Computed values

B3N2P (P3m1), neutral B vacancy (next to 3 N), 24-atom cell, from the pure elements; GGA-PBEsol; formation energy: 2.85 eV
ferroelectric LiTaO3 (R3c), neutral Li-on-Ta antisite, 40-atom cell, from the pure elements; SevenNet-0 (machine-learned potential); formation energy: 12.21 eV
2H-TaSe2 (P63/mmc), neutral O interstitial, 24-atom cell, Ta-rich; rev-vdW-DF2 (remark: doubtful: it includes the strain energy of another functional's geometry); formation energy: -1.47 eV
CN3Zr6 (R3), neutral N vacancy defect (site 1 of 3), 30-atom cell, from the pure elements; GGA-PBE; formation energy: 3.51 eV
Hf5CN4 (I4/m), neutral H interstitial, 30-atom cell, from the pure elements; LAK (remark: doubtful: it includes the strain energy of another functional's geometry); formation energy: 1.48 eV
LiCrSi2O6 (C2/c), neutral Si-on-Cr antisite, 40-atom cell, from the pure elements; GGA-PBE; formation energy: 0.40 eV
Os (P63/mmc), neutral H interstitial, under +1.5% of biaxial strain in the (0001) plane, 36-atom cell, from the pure elements; GGA-PBEsol; formation energy: 0.54 eV
CuSb2AlTe5 (P3m1), neutral Al-on-Cu antisite, 36-atom cell, from the pure elements; PBE+D3(BJ); formation energy: -0.53 eV
Ga3N2P (P3m1), neutral N vacancy defect (site 1 of 4), 36-atom cell, from the pure elements; PET-MAD-S 1.6 (machine-learned potential); formation energy: 2.58 eV
N2OSiTi (Cc), neutral O vacancy defect, 30-atom cell, from the pure elements; GGA-PBE; formation energy: 5.51 eV
Al5CuMoW (P4/mmm), neutral Cu on the Al site (next to 8 Al and 4 W), 32-atom cell, from the pure elements; PET-OMAD-S (machine-learned potential); formation energy: 0.40 eV
GeSi (R3m), neutral Ge vacancy defect (next to 1 Ge and 3 Si), under +0.5% of biaxial strain in the (0001) plane ({111} on the underlying cubic axes), 32-atom cell, Si-rich; rev-vdW-DF2 (remark: doubtful: it includes the strain energy of another functional's geometry); formation energy: 3.05 eV
CdMg3S4 (Pm-3m), neutral S self-interstitial, 32-atom cell, from the pure elements; PET-OMat-S+D3(BJ) (machine-learned potential); formation energy: 1.78 eV
BiSbSeTe2, neutral Sb vacancy (next to 1 Se and 5 Te) in a sheet, 20-atom cell, from the pure elements; SevenNet-0 (machine-learned potential); formation energy: 1.07 eV
FeKSe2 (C2/c), neutral Fe vacancy defect, 32-atom cell, from the pure elements; GGA-PBE (remark: doubtful: it includes the strain energy of another functional's geometry); formation energy: 2.35 eV
CHf2In MAX phase, neutral Hf vacancy defect, 32-atom cell, from the pure elements; GGA-PBE; formation energy: 5.02 eV
GaInN2 (P3m1), neutral N vacancy defect (next to 3 Ga and 1 In), 36-atom cell, from the pure elements; GGA-PBEsol; formation energy: 2.63 eV
AuAlC2N4 (C2/m), neutral N vacancy (site 1 of 2), 24-atom cell, from the pure elements; revPBE (remark: doubtful: it includes the strain energy of another functional's geometry); formation energy: 2.11 eV
Co7Ge6Sc4 (Im-3m), neutral Sc on the Co site (6-fold site), 34-atom cell, from the pure elements; PET-OMat-S (machine-learned potential); formation energy: 1.01 eV
hcp Pd (P63/mmc), neutral Pd vacancy, 36-atom cell, from the pure elements; PET-OMat-S (machine-learned potential); formation energy: 1.09 eV [experimental value: Pd (phase not stated): vacancy formation energy 1.85 eV (monovacancy enthalpy)]
Sn2BrI3 (P3m1), neutral I-on-Br antisite, 24-atom cell, from the pure elements; optB88-vdW (remark: doubtful: it includes the strain energy of another functional's geometry); formation energy: 0.35 eV
Ge4Si3Sn (R3m), neutral Ge vacancy defect (site 1 of 4), 32-atom cell, from the pure elements; revPBE (remark: doubtful: it includes the strain energy of another functional's geometry); formation energy: 1.79 eV
MoNb2Se8W (Pmm2), neutral Se vacancy defect (next to 2 Mo and 1 Nb), 24-atom cell, from the pure elements; r2SCAN+rVV10 (remark: doubtful: it includes the strain energy of another functional's geometry); formation energy: 2.98 eV
Ge2PbSeTe2 (P3m1), neutral Ge on the Pb site, 24-atom cell, from the pure elements; GGA-PBEsol; formation energy: 0.52 eV
SSeZr (P3m1), neutral S on the Se site, 27-atom cell, from the pure elements; PET-OMat-S (machine-learned potential) (remark: doubtful: it includes the strain energy of another functional's geometry); formation energy: -0.35 eV
B3 BeSe, neutral Se vacancy defect, 54-atom cell, Be-rich; PET-OMat-S+D3(BJ) (machine-learned potential); formation energy: 3.50 eV
SnGe2Sb2Te6 (Cm), neutral Te vacancy (site 6 of 6), 33-atom cell, from the pure elements; LDA (remark: doubtful: it includes the strain energy of another functional's geometry); formation energy: 1.89 eV
BaCl4Sr (P4/mmm), neutral Ba vacancy defect, 24-atom cell, from the pure elements; PBE+D3 (remark: doubtful: it includes the strain energy of another functional's geometry); formation energy: 10.48 eV
B4ScTa (Pmmm), neutral interstitial C, 24-atom cell, from the pure elements; LDA (remark: doubtful: it includes the strain energy of another functional's geometry); formation energy: 5.51 eV
Bi2InSbSe3Te3, neutral Sb on the Bi site (next to 4 Se and 2 Te) in a sheet, 20-atom cell, from the pure elements; GGA-PBE; formation energy: 0.31 eV
Al4As3GaSb2 (Cm), neutral Sb on the Al site (site 1 of 4), 30-atom cell, from the pure elements; PBE+D4 (remark: doubtful: it includes the strain energy of another functional's geometry); formation energy: 1.90 eV
GeSi5 (Imm2), neutral Si vacancy defect (next to 2 Ge and 2 Si), 30-atom cell, Si-rich; rev-vdW-DF2 (remark: doubtful: it includes the strain energy of another functional's geometry); formation energy: 2.89 eV